Crystal, System, Functional, Remark, Result
pristine Ru(0001), "reaction HfCp2Me2 → C12H15Hf* + H* (by C-H scission; HfCp2Me2 = bis(cyclopentadienyl)dimethylhafnium) at a full inhibitor layer of aniline (bound by aniline → C6H6N* + ½ H2; 1.9 per nm²), less one molecule per cell,, 1.57 nm² periodic slab, gas held at 10 Pa", transition-state theory on optB88-vdW//r2SCAN+rVV10, not checked against measurements; assumes that the H is carried off; with estimated vibrations, "log10 of the net rate per site in s⁻¹ at 150 °C, ignoring competing reactions 4.1; log10 of the net rate per site in s⁻¹ at 250 °C, ignoring competing reactions 4.1; log10 of the net rate per site in s⁻¹ at 350 °C, ignoring competing reactions 4.0"
amorphous HfO2 with 6.7 OH/nm², "HfCl4 adsorbed on a full inhibitor layer of 1,2,4-triazole (bound by triazole + OH* → C2H2N3* + H2O; 4.2 per nm²), 1.19 nm² supercell", rev-vdW-DF2//r2SCAN+rVV10, not checked against measurements; one patch of a glass that a learned potential made, "adsorption energy for molecular (undissociated) adsorption, negative if favorable -1.25 eV"
pristine W(110), "reaction [C2H5S]* + Hf(NMe2)4 → NMe2* + [C2H5S]Hf(NMe2)3 (Hf(NMe2)4 = tetrakis(dimethylamido)hafnium) at a full inhibitor layer of diethyl disulfide (bound by Et2S2 → 2 C2H5S*; 2.7 per nm²), less one molecule per cell,, 1.48 nm² supercell", optB88-vdW//r2SCAN+rVV10, not checked against measurements, "reaction energy before product desorption, relative to the separated reactants -0.43 eV; overall energy change of reaction from isolated reactants to isolated products 0.94 eV"
"TiN (100), bare", "reaction RuO4 → RuO3* + O* at a full inhibitor layer of methanesulfonic acid (bound by MeSO3H → CH3SO3* + ½ H2; 5.6 per nm²), 1.78 nm² periodic slab, gas held at 10 Pa", transition-state theory on r2SCAN+rVV10, "not checked against measurements; from a constrained structure, not a true saddle; its electronic state is in doubt; the adsorbed precursor is ionized, so this holds only at about one per cell; with estimated vibrations", "log10 of the pre-exponential factor for the reaction from the adsorbed state in s⁻¹ at 250 °C 10.8; lg(k/s⁻¹) for the reaction starting from the adsorbed state, 250 °C -27.4"
pristine Cu(111), "reaction Ru(EtCp)2 → Ru(EtCp)* + EtCp* (Ru(EtCp)2 = bis(ethylcyclopentadienyl)ruthenium) at a full inhibitor layer of butanoic acid (bound by nPrCOOH → C4H7O2* + ½ H2; 6.1 per nm²), less one molecule per cell,, 1.48 nm² periodic slab, gas held at 10 Pa", transition-state theory on rev-vdW-DF2//r2SCAN+rVV10, "not checked against measurements; a surface atom is drawn up, over an unknown barrier; from a constrained structure, not a true saddle; the final products' energy is unknown; the inhibitors move aside, over an unknown barrier; with estimated vibrations", "log10 of the net rate per site in s⁻¹ at 150 °C, ignoring competing reactions -49.6; log10 of the net rate per site in s⁻¹ at 250 °C, ignoring competing reactions -40.3; log10 of the net rate per site in s⁻¹ at 350 °C, ignoring competing reactions -33.9"
"methylated amorphous SiO2 (a model of SiOCH), with 2.8 Si-CH3 and 1.4 OH per nm², carrying the product of O-H* + Ru(dmpd)2 → O-Ru(dmpd)* + Hdmpd", "reaction Ru(dmpd)* + H2 → RuH(dmpd)* + H* (with that H on an atom that held the fragment), 1.45 nm² cell, gas at 10 Pa", transition-state theory on r2SCAN+rVV10, "not checked against measurements; one patch of a glass that a learned potential made; the precursor's own reaction is doubtful; the product can fall back, so it assumes a further step that takes 1 s; the slab may have a lower form", "log10 of the net rate per site in s⁻¹ at 150 °C, ignoring competing reactions -16.4; log10 of the net rate per site in s⁻¹ at 250 °C, ignoring competing reactions -15.2; log10 of the net rate per site in s⁻¹ at 350 °C, ignoring competing reactions -14.5; log10 of the net rate per site in s⁻¹ at 450 °C, ignoring competing reactions -13.9"